DFT results

1. (1 0 1)-oriented Ag$_2$SrSiS$_4$ surface (#121): r2SCAN meta-GGA surface energy 0.5 J/m²
2. weberite strontium pyroantimonate: r2SCAN meta-GGA formation energy -2.3 eV per atom
3. CuCdGaS3 (Cc): a search for surface states (r2SCAN+rVV10) (remark: may differ on a face or cut of like energy) computed part of the gap that surface states fill 0.00 eV, computed reach of filled surface states into the gap 0.00 eV, computed reach of empty surface states into the gap 0.00 eV
4. Al$_2$GaTe$_3$ (#12): r2SCAN meta-GGA volume 33 Å³ per atom